Calculated properties

- bare monoclinic HfO2(001), surface Hf atom (bonded to 6 O, and to Cl of the adsorbate; 1.1 Å below the adsorbate-free surface's top heavy atom) beside reacted TiCl4 (split into Cl3Ti (on Hf and O) and Cl (on Hf)), coverage 0.95 per nm²: HSE06 ΔSCF on r2SCAN+rVV10 geometries (remark: its lab check passed, but had no case like this; the surface is metastable, as it has a lower form; other products may be lower; less sure for a transition metal in a compound) XPS chemical shift of Hf 4f7/2 from the substrate component -0.17 eV